First-principles data

- hexagonal SeO2 (P6_3/m, no. 176), window: 120 400: r²SCAN+rVV10 (remark: with a line 93% as strong at 187 cm⁻¹) wavenumber of the most intense Raman band in the 120–400 cm⁻¹ region 255 cm-1
- GeSiF6 (C2/c), (10-1) surface: r²SCAN+rVV10 ionization potential 9.3 eV